Calculated properties

compound & system & method & remark & reacting Mo-Cl distance at the transition state [angstrom] & reacting Mo-W distance at the transition state [angstrom] & reacting Cl-W distance at the transition state [angstrom] \\
\hline
bare tungsten(110) & reaction MoCl5 → MoCl4* + Cl* at a full inhibitor layer of butanethiol (bound by BuSH → C4H9* + S* + ½ H2; 2.7 per nm²), less one molecule per cell,, slab cell with a surface area of 1.48 nm² & r2SCAN+rVV10 & an unconfirmed saddle & 3.68 & 2.84 & 2.47 \\